According to r2SCAN+U, Sr₁₂ZnCo₅Si₁₂O₄₂ (space group P1, triclinic) (remark: the magnetic order is undecided) has a site magnetic moment (max.) of 2.51 Bohr magnetons, a saturation magnetization of 0.03 T and an energy advantage of parallel spin alignment over the best alternative arrangement of -3 meV per magnetic atom. At the r2SCAN+rVV10 level, Cs₃Mg₂Cl₇ (space group I4/mmm, tetragonal) shows a calculated band gap of 5.41 eV. According to r2SCAN+rVV10, a (3 1 0)-oriented surface of Hf₃C₂O (space group C2/m, monoclinic) has a surface energy of 2.10 J/m². According to r2SCAN, SrNH (space group Pnma, orthorhombic) has an average volume per atom of 13.9 Å^3/atom. At the r2SCANh level, Ga₇AlO₁₂ (space group P1̄, triclinic) shows an average volume per atom of 10.2 Å^3/atom. According to r2SCAN, a (0 0 1)-oriented surface of Ta₄ZnB (space group P4/mcc, tetragonal) has an electron work function of 4.80 eV. At the r2SCAN level, a neutral N vacancy in Ti4BN3 (space group C2/m) shows a total magnetic moment difference (cell with one vacancy minus perfect cell) of 0.00 Bohr magnetons. According to r2SCAN+rVV10, Sr₅Bi₃ (space group P6₃/mcm, hexagonal) (species: O2) has an energy release (−ΔE) on reactive uptake of O₂ of 11.62 eV per molecule and an O₂ mass uptake (step 1) of 0.8 %.